Q: What does r2SCAN molecular dynamics give for the recoil ejection of F from the surface of bixbyite In₂O₃(111) fluorinated with 3.4 bridging F per nm² (one run with a 6.572 eV kick on the outermost F, 2-fold F-In bonded to the surface, 25° from the outward normal at a random open azimuth, 1.78 nm² surface cell at 0 K)?
A: The maximum restoring force on the F atom is 2.51 eV/Å, the vertical rise Δz of F at maximum force is 1.04 Å, the emission angle with respect to the normal at the moment the fluorine escapes the surface is 49 degrees, the lateral kinetic energy of the F atom as it clears the surface is 1.12 eV, the instantaneous kinetic energy of the substrate atoms as the F breaks clear is 0.49 eV and the maximum atomic displacement in the slab as the F atom clears the surface is 0.34 Å.

Task: estimate the r2SCAN molecular dynamics result for the recoil ejection of F from the surface of initially clean Al(111) with 3.6 F atoms added per nm² (outermost F atom with 1 F-Al bond to the surface, 7.732 eV recoil along the outward surface normal, 0.83 nm² cell, 0 K, single trajectory).
Answer: maximum restoring force on the F atom 4.12 eV/Å, vertical rise Δz of F at maximum force 0.45 Å, emission angle with respect to the normal at the moment the fluorine escapes the surface 16 degrees, lateral kinetic energy of the F atom as it clears the surface 0.09 eV, instantaneous kinetic energy of the substrate atoms as the F breaks clear 0.49 eV and maximum atomic displacement in the slab as the F atom clears the surface 1.03 Å